monoclinic Y2TeSeF2 (space group C2/m, no. 12) by r²SCAN+D3(BJ)-ATM => computed band gap 1.20 eV